We ran PBEsol on tetragonal InAl₂NP₂ in I4̄m2 (+1.5% [100]/[001] shear strain) and found that its total energy per atom referenced to zero strain is 0.634 meV per atom and its tangential stress is 0.765 GPa.